Computed values

O/RuAl(110) (Al–Ru-terminated surface), O at 1.3 at./nm², strongest binding site; rev-vdW-DF2; largest host-lattice atomic displacement u_max 0.22 Å; elastic strain energy stored in the host lattice 0.20 eV
P in a subsurface interstitial site of stepped Ir(211), 1.4 P nm⁻², minimum-energy site for 2.15 Å ≤ depth ≤ 4.3 Å; rev-vdW-DF2 (remark: metastable, as a structure with a displaced host atom lies over 1 eV lower); largest host-lattice atomic displacement u_max 0.49 Å; elastic strain energy stored in the host lattice 3.26 eV
subsurface interstitial H under the Al-terminated γ-TiAl(110) surface, indices of the four-atom cell, the most weakly bound atom of an adsorbed layer of 10.2 H atoms/nm² (7 per cell), with the others left on the surface, most stable site up to 2.15 Å deep; rev-vdW-DF2; maximal host-lattice displacement u_max produced jointly by all H atoms in the cell 0.08 Å; energy cost of the host-lattice distortion caused by all H atoms in the cell together 0.12 eV
the transition state for diffusion of F into the Si/Ti-terminated TiSi(210) surface, axes b < c < a, the most weakly bound atom of an adsorbed layer of 5.1 F atoms/nm² (5 per cell), with the others left on the surface, between its most stable site on the surface and that up to 2.15 Å deep; rev-vdW-DF2; maximal host-lattice displacement u_max produced jointly by all F atoms in the cell 0.78 Å; energy cost of the host-lattice distortion caused by all F atoms in the cell together 3.58 eV
subsurface H interstitial at the Sc-terminated ScSi(010) surface, axes c < a < b, the most weakly bound atom of an adsorbed layer of 10.3 H atoms/nm² (6 per cell), with the others left on the surface, most stable site 2.15 to 4.3 Å deep; rev-vdW-DF2; maximal host-lattice displacement u_max produced jointly by all H atoms in the cell 0.33 Å; energy cost of the host-lattice distortion caused by all H atoms in the cell together 0.96 eV
interstitial nitrogen impurity just beneath the (10-10) face of ruthenium, weakest-bound of 7 N_ads per cell (10.1 nm⁻²) taken to its lowest-energy site with depth between 2.15 and 4.3 Å, the rest remaining N_ads; rev-vdW-DF2; maximal host-lattice displacement u_max produced jointly by all N atoms in the cell 0.64 Å; energy cost of the host-lattice distortion caused by all N atoms in the cell together 2.85 eV
atomic O on the Ni/Si-terminated NiSi(010) surface, axes b < a < c, 1.7 O atoms/nm², most stable site; rev-vdW-DF2; largest host-lattice atomic displacement u_max 0.34 Å; elastic strain energy stored in the host lattice 0.27 eV
surface-bound O atom on the Si-terminated NbSi₂(10-12) slab, 9.8 O/nm² adlayer (10 per cell), weakest-bound atom in its most stable position, in the presence of the other adatoms; rev-vdW-DF2 (remark: the layer reconstructs the surface, and other reconstructions may be lower; metastable, as a structure with one of the layer's atoms under the surface lies lower); maximal host-lattice displacement u_max produced jointly by all O atoms in the cell 1.23 Å; energy cost of the host-lattice distortion caused by all O atoms in the cell together 4.41 eV
subsurface interstitial O under the Pd(111) surface, the most weakly bound atom of an adsorbed layer of 5.0 O atoms/nm² (3 per cell), with the others left on the surface, most stable site 2.15 to 4.3 Å deep; rev-vdW-DF2; maximal host-lattice displacement u_max produced jointly by all O atoms in the cell 0.54 Å; energy cost of the host-lattice distortion caused by all O atoms in the cell together 1.37 eV
interstitial hydrogen impurity just beneath the (100) face of copper, adsorbate density 15.4 H nm⁻² (9/cell), lowest-energy subsurface position of the weakest-bound atom for depths down to 2.15 Å, remaining adsorbates on the surface; rev-vdW-DF2 (remark: a host atom moved far off its site; metastable, as a structure with another adatom moved lies lower); maximal host-lattice displacement u_max produced jointly by all H atoms in the cell 1.37 Å; energy cost of the host-lattice distortion caused by all H atoms in the cell together 0.80 eV
subsurface interstitial F under the Si/Ti-terminated C54-TiSi2(131) surface, axes a < b < c, the most weakly bound atom of an adsorbed layer of 5.4 F atoms/nm² (4 per cell), with the others left on the surface, most stable site 2.15 to 4.3 Å deep; rev-vdW-DF2 (remark: metastable, as a structure with a displaced host atom lies lower); maximal host-lattice displacement u_max produced jointly by all F atoms in the cell 1.11 Å; energy cost of the host-lattice distortion caused by all F atoms in the cell together 2.38 eV
atomic S on the stepped Mo(321) surface, S at 1.8 at./nm², strongest binding site; rev-vdW-DF2; largest host-lattice atomic displacement u_max 0.08 Å; elastic strain energy stored in the host lattice 0.11 eV